Computed values

| compound | symmetry | system | method | remark | result |
|---|---|---|---|---|---|
| tetragonal CoCrTi₂ | P4/mmm | (1 1 0) surface, film thickness 6.3 Å | PBEsol | - | surface energy γ 2.6 J m⁻² |
| Sr4N2BrI | R-3m | - | HSE06 | - | computed widest band gap in the vicinity of the Fermi level 2.805 eV; computed HOMO-LUMO gap 2.805 eV |
| NiAu2Sn4 | C2/m | - | HSE06 | - | computed energy gap 0.0 eV |
| orthorhombic Al₈AsN₂P₄Sb | Amm2 | - | r²SCAN-L | - | density of electronic states g(E) within roughly 0.4 eV on either side of the Fermi level 0.047 states/eV per atom |
| Mg6ZnAl | Cmmm | - | r2SCAN | - | density of electronic states g(E) within roughly 0.4 eV on either side of the Fermi level 0.355 states/eV per atom |
| hexagonal CuNb₂Zn₃ | P6₃/mmc | (101̄0) surface, film thickness 4.3 Å | HSE06 | doubtful: it includes the strain energy of another functional's geometry | surface energy γ 1.8 J m⁻² |
| Y2Co4Si3P | P4mm | neutral Si vacancy (site 3 of 3), 40-atom cell, from the pure elements | PBEsol | - | energy of formation 3.7 eV |
| B20 AlPt | - | Mn-on-Pt substitution (Mn(Pt)), 3.12% Mn doping | PBEsol | doubtful | total magnetic moment per cell 3.758 μ_B |
| monoclinic In₂Sr₂Zn | C2/m | Li-on-Zn substitution (Li(Zn)), 1 in every 6 substituted | r2SCAN | - | lattice constant a 11.84 Å; cell length b 4.863 Å; lattice parameter c 12.04 Å; ⟨d⟩ from the doped site to its 4 NNs 2.929 Å; per-atom volume change ΔV/V_0 0.875 % |
| Mg7InSn2 | I4/mmm | (100) surface, 9.6 Å film | PBEsol | - | surface energy γ 0.6 J m⁻² |
| rhombohedral ordered In₀.₇₅Ga₀.₁₂₅Al₀.₁₂₅P | R3m | neutral In-site vacancy (V(In)) (site 5 of 6), supercell size: 48 atoms | r2SCAN | - | average outward displacement of the defect's nearest neighbors -0.269 Å; maximum host-atom displacement 0.283 Å |
| hexagonal Al₃Ba₃Ga₂ | P6₃/mmc | K-on-Ba substitution (K(Ba)) (14-fold site), 1 in every 12 substituted | PBEsol | - | density of electronic states g(E) within roughly 0.4 eV on either side of the Fermi level 0.482 states/eV per atom |
| Bi2MoO6 | P42/mnm | V substituting for Mo, 1 in 4 | HSE06 | doubtful: it includes the strain energy of another functional's geometry | substitutional energy 0.7 eV |
| AgPt₂Zn₂ | - | (100)-oriented film, thickness t ≈ 7 Å (ordered-cell indices), Rh substitution at the outermost Pt sites | PBEsol | - | work function φ 4.5 eV |
| monoclinic O₄SeSr | P2₁/c | (0 0 1) surface, film thickness 6.9 Å | r2SCAN | - | IP 7.9 eV |
| hexagonal ordered Nb₂In₀.₅Ga₀.₅B | P6̄m2 | Ge-on-Ga substitution (Ge(Ga)), 1 in every 4 substituted | r2SCAN | - | lattice constant a 3.223 Å; lattice parameter c 14.05 Å; ⟨d⟩ from the doped site to its 6 NNs 2.813 Å; per-atom volume change ΔV/V_0 -0.266 % |
| Ag2ZnSnS3Te | P1 | P substituting for Te, 1 in 4 | optPBE-vdW | doubtful: the moment doesn't fit the electron count, so bands are partly filled on this k-mesh | total magnetic moment per cell 0.787 μ_B; largest single-site spin moment (m_max) 0.134 μ_B |
| tetragonal Al₄CoGe₂Y₂ | I4/mmm | - | r²SCAN+rVV10 | doubtful: it includes the strain energy of another functional's geometry | formation energy from the elements -0.7 eV/atom |
| hexagonal AgCo₃ | P6̄m2 | (112̄0) surface, film thickness 6.4 Å | WC | - | magnetic moment per atom 1.3 μB per atom |
| orthorhombic Al₂As₇Ga₅ | Imm2 | neutral As-on-Ga antisite defect (As(Ga)) (site 3 of 3), 28 atoms per supercell, pure elements as reference | SG4 | - | energy of formation 1.9 eV |
| cubic CuMgRhSn | F4̄3m | (1 1 0) surface, film thickness 11.1 Å | r²SCAN+SOC | - | computed energy gap 0.0 eV |
| tetragonal CoNi₂Zn | I4/mmm | neutral Co-site vacancy (V(Co)), supercell size: 32 atoms | PBEsol | - | density of electronic states g(E) within roughly 0.4 eV on either side of the Fermi level 1.099 states/eV per atom; spin polarisation near the Fermi level -55.66 %; total magnetic moment per cell 17.04 μ_B; largest single-site spin moment (m_max) 1.646 μ_B |
| trigonal Ge₂Sb₂Se₅ | P3̄m1 | two-dimensional (2D) nanosheet, 1-layer | r²SCAN+rVV10 | - | IP 5.3 eV |
| beta-O₂Pb | - | Mg-on-Pb substitution (Mg(Pb)), 25% Mg doping | r²SCAN+rVV10 | doubtful: the cell isn't fully relaxed | total magnetic moment per cell 2 μ_B; largest single-site spin moment (m_max) 0.408 μ_B |